[GGA-PBEsol] Ba₆CuMg [I4/mmm]: bulk modulus = 13 GPa
[MACE-MPA-0 (machine-learned potential)] VPt [P4/mmm]: bulk modulus = 240 GPa
[r²SCAN] Hf2SiGeO8 [I-4m2]: bulk modulus = 234 GPa
[HSE] Cu₄EuP₃ [P4/mmm]: bulk modulus = 99 GPa
[PET-MAD-S 1.6 (machine-learned potential)] Mo₅Ta₂Ti [I4/mmm]: bulk modulus = 176 GPa
[GGA-PBEsol] Cs₂Se₅ [C2/m]: bulk modulus = 16 GPa
[GGA-PBEsol] InN₄Sc₂Y [Cm]: bulk modulus = 187 GPa
[MACE-MPA-0 (machine-learned potential)] Cd₃HgSTe₃ [R3m]: bulk modulus = 36 GPa
[SG4] AlBiHRb [P3m1]: bulk modulus = 24 GPa
[PBEsol+D3(BJ)] carbon disulphide [P4₂/mnm], pressurized to 0.5 GPa: bulk modulus = 11 GPa
[SevenNet-l3i5 (machine-learned potential)] MnCo7 [Fm-3m]: bulk modulus = 153 GPa
[GGA-PBEsol] AuO₂Rh [R-3m]: bulk modulus = 194 GPa